Calculated properties

orthorhombic Ag2BaGeSe4 (I222), Ga substituting for Ge (Ga_Ge), 1-in-4 replacement
functional: PBEsol
substitutional energy: -0.71 eV

orthorhombic Al4CuPt3Ca2 (C222), Cd substituting for Al (Cd_Al) (site 1 of 3), 1-in-12 replacement
functional: PET-OMat-S (machine-learned potential)
substitutional energy: 1.21 eV

rhombohedral K₃Ir₂O₆ (R3̄, no. 148), substitutional Rb on the K site, 1/12 substitution
functional: PET-OMAD-S (machine-learned potential)
substitutional energy: 0.13 eV

NpH3 (P-3m1), La substituting for Np, 1 in 12
functional: PET-OMat-S (machine-learned potential)
substitutional energy: -1.15 eV